Simulation summary

ωB97M-V//ωB97X-D3(BJ) gives the gas-phase ligand-exchange reaction GeH3Cl + AlH3 → GeH4 + AlH2Cl (remark: not checked against measurements) an activation enthalpy at 298 K (from separated reactants, singlet path) of -3.5 kJ/mol.
PW6B95-D3(BJ)//ωB97X-D3(BJ) gives the gas-phase ligand-exchange reaction InH2Cl + SiH4 → InH3 + SiH3Cl (remark: not checked against measurements) an activation enthalpy at 298 K (from separated reactants, singlet path) of 72.4 kJ/mol.
PW6B95-D3(BJ)//ωB97X-D3(BJ) gives gas-phase abstraction from Al(CH3)2Cl by atomic oxygen to form Al(CH2)(CH3)Cl and OH (remark: the same calculation in ωB97M-V missed its lab check on activation energies; the saddle lies below the separated products) an activation enthalpy at 298 K (from separated reactants, triplet path) of -108.4 kJ/mol.
r2SCAN-D4//ωB97X-D3(BJ) gives the gas-phase ligand-exchange reaction MoBr4 + SiH2I2 → MoBr3I + SiH2BrI (remark: not checked against measurements) an activation enthalpy at 298 K (from separated reactants, triplet path) of 66.7 kJ/mol.
optB88-vdW//PBE0-D3(BJ) gives the gas-phase reaction CH3CH2N(CH3)CH3 → HN(CH3)2 + C2H4 (remark: the same calculation in ωB97M-V missed its lab check on main-group barriers) an activation enthalpy at 298 K (one step) of 252.1 kJ/mol.
ωB97M-V//ωB97X-D3(BJ) gives the gas-phase protolysis HfF4 + CH3C(O)OH → Hf(CH3C(O)O)F3 + HF (remark: this method missed its lab check on activation energies; the saddle lies below the separated products) an activation enthalpy at 298 K (from separated reactants, singlet path) of -30.5 kJ/mol.
CCSD(T)//ωB97X-D3(BJ) gives the homogeneous gas-phase protolytic reaction between SiH2Cl2 and CH3CH2OH producing SiH2ClOCH2CH3 and HCl (remark: the same calculation in ωB97M-V missed its lab check on activation energies; part of the path wasn't followed, so the barrier may be higher) an activation enthalpy at 298 K (from separated reactants, singlet path) of 34.3 kJ/mol.
ωB97M-V//ωB97X-D3(BJ) gives the gas-phase ligand-exchange reaction WH3Cl3 + SiH4 → WH4Cl2 + SiH3Cl (remark: not checked against measurements) an activation enthalpy at 298 K (from separated reactants, singlet path) of 62.0 kJ/mol.
ωB97M-V//ωB97X-D3(BJ) predicts that the gas-phase oxidative addition of Si2H6 to the iridium complex Ir(hfac)(CO)2, yielding Ir(SiH3)2(hfac)(CO)2 (hfac: hexafluoroacetylacetonate) (remark: this method missed its lab check on activation energies) has an activation enthalpy at 298 K (from separated reactants, singlet path) of 69.8 kJ/mol.
r2SCAN-D4//ωB97X-D3(BJ) predicts that the homogeneous gas reaction in which RhH(PF3)3 oxidatively adds H2O to afford RhH2(OH)(PF3)3 (remark: the same calculation in ωB97M-V missed its lab check on activation energies) has an activation enthalpy at 298 K (from separated reactants, singlet path) of 102.1 kJ/mol.
PBE0-D3(BJ)//ωB97X-D3(BJ) predicts that the gas-phase protolysis MoH2Cp2 + (CH3)3CNH2 → MoH((CH3)3CNH)Cp2 + H2 (remark: the same calculation in ωB97M-V missed its lab check on activation energies) has an activation enthalpy at 298 K (from separated reactants, singlet path) of 270.9 kJ/mol.
PBE0-D3(BJ)//ωB97X-D3(BJ) gives the gas-phase oxidative addition Ru(CH2CHCH2)2 + NH3 → RuH(CH2CHCH2)2(NH2) (remark: the same calculation in ωB97M-V missed its lab check on activation energies) an activation enthalpy at 298 K (from separated reactants, singlet path) of 10.9 kJ/mol.
PBE0-D3(BJ)//ωB97X-D3(BJ) predicts that the gas-phase protolysis Co(EtCp)2 + N2H4 → Co(NH2NH)(EtCp) + EtCpH (EtCpH: 1-ethylcyclopentadiene) (remark: the same calculation in ωB97M-V missed its lab check on activation energies) has an activation enthalpy at 298 K (from separated reactants, doublet path) of 106.8 kJ/mol.
PW6B95-D3(BJ)//ωB97X-D3(BJ) predicts that the gas-phase abstraction Ru(cod)(CO)3 + Cl → Ru(cyclo[CH2CH2CHCHCH2CHCHCH])(CO)3 + HCl (cod: 1,5-cyclooctadiene) (remark: the same calculation in ωB97M-V missed its lab check on activation energies) has an activation enthalpy at 298 K (from separated reactants, doublet path) of -69.3 kJ/mol.
PBE0-D3(BJ)//ωB97X-D3(BJ) predicts that the gas-phase protolysis TiCpCl3 + N2H4 → Ti(NH2NH)Cl3 + CpH (remark: the same calculation in ωB97M-V missed its lab check on activation energies) has an activation enthalpy at 298 K (from separated reactants, singlet path) of 77.0 kJ/mol.
ωB97M-V//ωB97X-D3(BJ) gives the isolated-molecule (gas-phase) reaction Al(CH3CH(CH3)O)(CH3)Cl + HCl → Al(CH3CH(CH3)O)Cl2 + CH4 (remark: this method missed its lab check on activation energies) an activation enthalpy at 298 K (from separated reactants, singlet path) of 17.4 kJ/mol.